First-principles data

With r2SCAN+rVV10+SOC, we obtain for monoclinic SnBaK₄Se₂Te₂ (No. 6) a heat of formation of -1.17 eV per atom.

With rMS-RPBEl, we obtain for monoclinic LiCsH₄N₂ (No. 6) (remark: doubtful: it includes the strain energy of another functional's geometry) a heat of formation of -0.22 eV per atom.

Calculations on tetragonal PbHfSi₂O₈ (No. 119) with HSE06 yield a heat of formation of -2.57 eV per atom.

With LAK, we obtain for orthorhombic MoWTa₂N₄ (No. 38) (remark: doubtful: it includes the strain energy of another functional's geometry) a heat of formation of -0.73 eV per atom.

Calculations on monoclinic In₂SnAu (No. 6) with LDA yield a heat of formation of -0.10 eV per atom.

With vdW-DF2, we obtain for tetragonal AgCuBeGeTe₄ (No. 82) a heat of formation of -0.14 eV per atom.

Calculations on orthorhombic Pt₄MoZr (No. 47) with optB86b-vdW (remark: doubtful: it includes the strain energy of another functional's geometry) yield a heat of formation of -0.67 eV per atom.

With MS2, we obtain for trigonal ordered Sn₀.₁₂₅Ge₀.₇₅Si₀.₁₂₅ (No. 156) a heat of formation of 0.07 eV per atom.

Calculations on trigonal Zn₃HgCa₂O₆ (No. 156) with TM (remark: doubtful: it includes the strain energy of another functional's geometry) yield a heat of formation of -1.59 eV per atom.

Calculations on cubic GaRhFeZr (No. 216) with MACE-MPA-0 (machine-learned potential) yield a heat of formation of -0.52 eV per atom.

With MS-PBEl, we obtain for cubic MgLiAs (No. 216) a heat of formation of -0.78 eV per atom.

Calculations on trigonal InBaP (No. 156) with PBEsol+D3 (remark: doubtful: it includes the strain energy of another functional's geometry) yield a heat of formation of -0.70 eV per atom.

With TPSS, we obtain for trigonal Hf₂SiN₄ (No. 164) a heat of formation of -0.97 eV per atom.

With HSE06, we obtain for Pt5Au (P4/mmm) a heat of formation of 0.01 eV per atom.

With vdW-DF, we obtain for rhombohedral SnCoLa₂ (No. 160) a heat of formation of -0.18 eV per atom.

Calculations on rhombohedral Ir₃WO₈ (No. 148) with TPSS (remark: doubtful: it includes the strain energy of another functional's geometry) yield a heat of formation of -1.01 eV per atom.

With LDA, we obtain for cubic Pt₃IrSi₈ (No. 221) a heat of formation of -0.56 eV per atom.

With SevenNet-l3i5 (machine-learned potential), we obtain for rhombohedral SnMg₂GeS₆ (No. 146) a heat of formation of -0.67 eV per atom.

Calculations on rhombohedral ZnNaSH (No. 166) with r2SCAN+D3(BJ)-ATM+SOC yield a heat of formation of -0.80 eV per atom.

With r2SCAN, we obtain for rhombohedral InSc₃Zn₂O₈ (No. 166) a heat of formation of -2.82 eV per atom.

Calculations on SbGa2NAs2 (Imm2) with LAK (remark: doubtful: it includes the strain energy of another functional's geometry) yield a heat of formation of 0.08 eV per atom.

Calculations on tetragonal AlTa (No. 141) with mBEEF yield a heat of formation of -0.19 eV per atom. In the lab, AlTa (phase not stated) shows a formation enthalpy of -19.2 kcal/mol, or -0.416 eV/atom (298 K).

Calculations on AlB2-type hafnium diboride (No. 191) with WC (remark: doubtful: it includes the strain energy of another functional's geometry) yield a heat of formation of -1.14 eV per atom. Experiment gives it a formation enthalpy of -329 kJ/mol (298 K).

Calculations on orthorhombic ordered InAs₀.₅Sb₀.₅ (No. 25) with PET-OMAD-S (machine-learned potential) yield a heat of formation of -0.12 eV per atom.